Q: What does GGA-PBEsol give for NaIF2 in R-3m, rhombohedral (remark: without LO-TO splitting)?
A: The highest phonon wavenumber at q = 0 (without LO–TO splitting) is 482 cm⁻¹.

Task: estimate the GGA-PBEsol result for a sheet of BiSbSeTe2 (isotropic in-plane strain of +0.5%).
Answer: energy relative to the unstrained structure 0.379 meV/atom and mean in-plane stress (σxx + σyy)/2 (negative in compression) 0.398 N/m

Q: What does PET-OMat-S (machine-learned potential) give for Ti2NbN3 in P-3m1 (+1.6% biaxial strain in the (0001) plane)?
A: The energy relative to the unstrained structure is 5.473 meV/atom and the ⟨σ∥⟩ (tension positive) is 5.315 GPa.

Q: What does HSE06@PBE give for the cesium sulfide Cs2S3 in Cmc21, orthorhombic?
A: The calculated lowest direct band-gap energy E_dir is 2.452 eV.

Q: What does PET-OMat-S+D3(BJ) (machine-learned potential) give for the lithium gallium chloride LiGaCl4 in C2/m, monoclinic?
A: The volume per atom is 21 Å³ per atom.

Task: estimate the GGA-PBEsol result for Ni4SiGe in P-6m2, hexagonal.
Answer: volume per atom 11 Å³ per atom

Task: estimate the vdW-DF-cx result for SrBaHf2O6 in Cmmm (on the lattice of SrBaTi2O6) (remark: doubtful).
Answer: directionally averaged hole effective mass (harmonic mean) 1.114 m₀

Task: estimate the GGA-PBEsol result for CuAgIn5Sn intermetallic in P4mm, tetragonal (at 1.5 GPa).
Answer: volume per atom 22 Å³ per atom

Q: What does GGA-PBEsol give for RuRhCo6 intermetallic in Pmm2, orthorhombic (applied [010]–[001] shear of +3.6%)?
A: The N(E) within ~0.2 eV of EF is 1.140 states/eV per atom, the spin polarisation near the Fermi level is -10.34 %, the highest spin magnetic moment among all atomic sites is 1.636 Bohr magnetons, the energy relative to the unstrained structure is 5.045 meV/atom and the σ_shear is 3.974 GPa.

Task: estimate the WC result for Sr2Hg4CdTl intermetallic in R-3m, rhombohedral.
Answer: N(E) within ~0.2 eV of EF 0.444 states/eV per atom

Q: What does r2SCAN+D3(BJ) give for rutile GeO2 in P42/mnm, tetragonal (remark: doubtful: it includes the strain energy of another functional's geometry)?
A: The formation energy per atom is -1.9 eV per atom.
In experiments on GeO2 (P42/mnm), the formation enthalpy is -580.2 kJ/mol, or -2.0045 eV/atom (crII, 298.15 K).

Task: estimate the PET-OMat-S (machine-learned potential) result for the zinc indium aluminum oxide Zn3InAlO6 in R3m, rhombohedral (at 2.5 GPa).
Answer: volume per atom 12 Å³ per atom

Q: What does rev-vdW-DF2 give for hexagonal GeSb4Te7 (+1% biaxial strain parallel to (0001))?
A: The energy relative to the unstrained structure is 1.394 meV/atom and the ⟨σ∥⟩ (tension positive) is 0.680 GPa.

Task: estimate the r2SCAN meta-GGA result for the tungsten vanadium nitride W2VN3 in C2/m, monoclinic.
Answer: N(E) within ~0.4 eV of EF 0.496 states/eV per atom and highest spin magnetic moment among all atomic sites 1.906 Bohr magnetons

Q: What does GGA-PBE give for SnSiGe2 in P3m1, trigonal (+0.8% biaxial strain parallel to (0001))?
A: The out-of-plane strain normal to (0001) is -0.367 %.

Task: estimate the DFT-LDA result for WZ AlAs.
Answer: crystallographic density Dx 3.764 g/cm³, mean distance to the closest neighbouring atom 2.442 Å, unit cell dimension a 3.982 Å, c 6.548 Å and smallest separation between any aluminum atom and another atom 2.442 Å
As measured, AlAs (zincblende, F-43m) has a density of 3.76 g/cm³ (calculated from lattice parameter).